Calculated properties

At the r2SCAN meta-GGA level, monoclinic Ga4PbS7 (Pc) shows a ⟨q_Bader⟩(Pb) of 1.10 e, a ⟨q_Bader⟩(Ga) of 1.31 e and a ⟨q_Bader⟩(S) of -0.91 e. According to r2SCAN+rVV10 shifted to the HSE06 gap, orthorhombic K2S2SeTi (Cmcm) has a real part of the refractive index for E ∥ a at 589 nm of 2.35, an index of refraction along b at a wavelength of 589 nm of 2.59 and an index of refraction along c at a wavelength of 589 nm of 3.57. At the r2SCAN meta-GGA level, orthorhombic B4NiZr (Pbam) shows a Zr-4d N(EF) per eV per Zr atom of 0.34, a Ni-3d N(EF) per eV per Ni atom of 0.69 and a B-2p N(EF) per eV per B atom of 0.15. According to r2SCAN meta-GGA, orthorhombic Cd2O3Sr (Immm) has a conduction-band density-of-states effective mass of 0.22 m₀, a conduction band effective density of states Nc at room temperature of 2.7e+18 cm^-3, an energy offset of the second conduction band from the first of 4.13 eV, a mh* of 1.1 m₀, a hole density-of-states effective mass of 7.2 m₀ and an effective density of states for holes at room temperature of 4.9e+20 cm^-3. According to r2SCAN meta-GGA, tetragonal Am2O5S2Ti2 (I4/mmm) has a DOS(EF) of 0.057 per eV per atom. According to r2SCAN meta-GGA, cubic BiLa12Si6 (Im-3) has a net spin magnetisation including spin-orbit coupling of 2.54 μB per formula unit. According to r2SCAN+U, monoclinic F6MoSr (C2/m) has a mean atomic volume of 20.3 A^3/atom. At the r2SCAN+U level, trigonal CrF6NiRb (P312) shows a conduction-band effective mass of 18.00 m₀. According to r2SCAN meta-GGA, tetragonal GeMoSi (P4/nmm) has a calculated band gap of 0.00 eV. According to r2SCAN meta-GGA, cubic GaHTi3 (Pm-3m) has an electric field gradient Vzz at Ti of -2.77 ×10²¹ V/m², a ηQ(Ti) of 0.00, a Ti NQCC (absolute value) of 16.5 MHz, a highest Ti NQR frequency of 3.54 MHz, an electric field gradient Vzz at Ga of 0.00 ×10²¹ V/m² and an electric field gradient Vzz at H of 0.00 ×10²¹ V/m². At the r2SCAN+rVV10 level, Ba2GaGeAs (Pmmn) shows a DOS(EF) of 0.063 per eV per atom. According to r2SCAN meta-GGA, NiGa2Al6 (Immm) has a bulk modulus B0 of 87 GPa.